First-principles data

According to r²SCAN, Y8MgAg2 (space group C2/m, #12) has an average Bader volume per Y atom of 23.9 Å³, an average Bader volume per Mg atom of 43.5 Å³ and an average Bader volume per Ag atom of 42.2 Å³.
According to r²SCAN, MgZr2Fe (space group P4/mmm, #123) has an atomic volume of 20 Å3/atom.